Computed values

compound, space group, functional, remark, "energy of mixing ΔE_mix (reference states: Ti2TaNbB8 and Hf2TaNbB8, both in space group Pmmm) [meV per atom]"
ordered Hf0.5Ti0.5Ta0.5Nb0.5B4, Pmmm, DFT (PBE), doubtful: it includes the strain energy of another functional's geometry, 7.250